We ran GGA-PBEsol on Pd3CoPtNi7 in Pmm2 and found that its density of electronic states g(E) within roughly 0.4 eV on either side of the Fermi level is 1.410 states/eV per atom, its DOS spin polarization near E_F is -63.61 % and its maximum site-projected spin moment is 1.915 μB.

We ran vdW-DF2 on orthorhombic Ni4Zr2HfGe4 in Immm, No. 71 and found that its density of electronic states g(E) within roughly 0.4 eV on either side of the Fermi level is 0.445 states/eV per atom.